{"formula": "InAlP2 (P-4m2) with Te on 1.56% of the P sites (3.4×10²⁰ cm⁻³)", "case": "ordered alloy, periodic array of neutral dopants, at the undoped r2SCAN lattice, no spin-orbit coupling", "xc": "r²SCAN", "remark": "the same calculation in HSE06 missed its lab check; the sampled k-points may miss some valleys", "E_F − E_V [eV]": 2.075, "electron Drude effective mass [mₑ]": 0.433, "Drude plasma frequency [eV]": 1.04}
{"formula": "cubic SrTiO3 (Pm-3m) with Y on 12.5% of the Sr sites (2.1×10²¹ cm⁻³)", "case": "periodic array of neutral dopants, at the undoped r2SCAN lattice, no spin-orbit coupling", "xc": "TASK on r2SCAN geometries", "remark": "the same calculation in HSE06 missed its lab check; forms that distort the whole host were lower", "E_F − E_V [eV]": 3.154, "electron Drude effective mass [mₑ]": 0.838, "Drude plasma frequency [eV]": 1.86}
{"formula": "GaSb:Se (F-43m, N_Se = 2.7×10²⁰ cm⁻³, 1.56% of Sb sites)", "case": "periodic array of neutral dopants, at the undoped r2SCAN+rVV10 lattice, no spin-orbit coupling", "xc": "r²SCAN", "remark": "the same calculation in HSE06 missed its lab check; the sampled k-points may miss some valleys", "E_F − E_V [eV]": 0.918, "optical band gap widening [eV]": 0.444, "electron Drude effective mass [mₑ]": 0.155, "Drude plasma frequency [eV]": 1.56}
{"formula": "InAlP2, P-4m2 phase, with 6.25% of P replaced by S (1.4 × 10^21 cm^-3)", "case": "ordered alloy, periodic array of neutral dopants, at the undoped r2SCAN lattice, no spin-orbit coupling", "xc": "r²SCAN", "remark": "the same calculation in HSE06 missed its lab check; the Fermi level is uncertain; the sampled k-points may miss some valleys", "E_F − E_V [eV]": 2.319}
{"formula": "rhombohedral (R3m) InGaZnO4 in which 4% of the Zn is replaced by Zr ([Zr] = 4.9×10²⁰ cm⁻³)", "case": "crystal with Ga and Zn in separate layers, periodic array of neutral dopants, at the undoped r2SCAN lattice, no spin-orbit coupling", "xc": "LAK on r2SCAN geometries", "remark": "the same calculation in HSE06 missed its lab check", "E_F − E_V [eV]": 3.080, "optical band gap widening [eV]": 1.112, "electron Drude effective mass [mₑ]": 0.418, "Drude plasma frequency [eV]": 1.80}
{"formula": "InGaZnO4:Lu (R3m, 11.1% substitution on the Zn site, [Lu] = 1.4×10²¹ cm⁻³)", "case": "crystal with Ga and Zn in separate layers, periodic array of neutral dopants, at the undoped r2SCAN lattice, no spin-orbit coupling", "xc": "TASK on r2SCAN geometries", "remark": "the same calculation in HSE06 missed its lab check", "E_F − E_V [eV]": 4.051, "optical band gap widening [eV]": 1.396, "electron Drude effective mass [mₑ]": 0.476, "Drude plasma frequency [eV]": 1.99}
{"formula": "hexagonal wurtzite-phase CdS, space group P6₃mc (No. 186), with Br on 6.25% of the S sites (1.2×10^21 cm^-3)", "case": "periodic array of neutral dopants, at the undoped r2SCAN+rVV10 lattice, no spin-orbit coupling", "xc": "r²SCAN", "remark": "the same calculation in HSE06 missed its lab check", "E_F − E_V [eV]": 2.912, "optical band gap widening [eV]": 1.482, "electron Drude effective mass [mₑ]": 0.515, "Drude plasma frequency [eV]": 1.83}